| Crystal | Space group | System | Functional | Remark | ħω_min of the three H normal modes (frozen host) [meV] | H vibrational energy ħω (middle of three modes, frozen host lattice) [meV] | Energy of the highest of the three local vibrational modes of H in a frozen host lattice [meV] |
|---|---|---|---|---|---|---|---|
| B2 Nb1 | #191 | H$_{\mathrm{i}}$, lowest-energy site, H coordinated by 1 B | DFT (r2SCAN) | the real crystal is probably full of vacancies, unlike this ideal one | 120 | 171 | 171 |